NiSi(010) (bare, space group Pnma, shortest axis b), reaction RuCp2 → Ru(C5H5)* + C5H5* (RuCp2 = bis(cyclopentadienyl)ruthenium), 1.13 nm² cell by r2SCAN+rVV10 (remark: a structure isn't fully relaxed; crowded by its periodic images; the slab has a lower form) -> smallest of the 5 scissile ruthenium–carbon bond distances at the transition state 2.98 Å, longest ruthenium–carbon distance in the transition state among the 5 such bonds broken in the reaction 4.52 Å, lower bound on the imaginary frequency of the transition state 105 1/cm